{"compound": "amorphous As20Sb20Se60", "method": "r2SCAN", "remark": "a learned potential made the glass", "static dielectric constant": 17.1}
{"compound": "melt-quenched amorphous Al0.37Hf0.26Zr0.21Si0.16O1.81", "method": "r2SCAN with HSE06's shift", "remark": "a learned potential made the glass", "calculated Tauc gap [eV]": 5.56, "refractive index at 633 nm": 1.885}
{"compound": "amorphous Hf42Te58 oxide", "method": "r2SCAN+rVV10", "remark": "a learned potential made the glass", "density [g/cm³]": 6.578, "Young's modulus [GPa]": 62.7, "mean coordination of the cations": 4.92, "mean bond length [Å]": 2.032, "formation energy [eV/atom]": -2.19}
{"compound": "melt-quenched amorphous Hf0.56Si0.26La0.18O1.91", "method": "r2SCAN", "remark": "a learned potential made the glass", "static dielectric constant": 15.0}